formula & theory & work per unit area to separate the interface into two free surfaces [J/m2] & shortest interatomic distance across the interface [Å] & interface dipole [eV] \\
\hline
P-3m1 MgCl2(0001) on R-3m GaGeTe(0001) & r²SCAN+rVV10 & 0.174 & 3.78 & -0.0584 \\
P2/c InTaO4(110) on Ia-3 Gd2O3(110) & r²SCAN+rVV10 & 2.74 & 1.96 & 2.01 \\